DFT results

Task: estimate the HSE06 with 10% exact exchange result for GaRuO4 in I4_1md (share: 10).
Answer: band gap calculated using HSE06 with 10% Hartree–Fock exchange 0.18 eV

Q: What does HSE06 with 10% exact exchange give for FeTh2S5 in C2/c (share: 10)?
A: The band gap calculated using HSE06 with 10% Hartree–Fock exchange is 1.33 eV.